Calculated properties

formula  symmetry  theory  DOS within ~0.2 eV of EF [states/eV per atom]
Zn2Ca2Ba  Cmmm, orthorhombic  HSE12s  0.702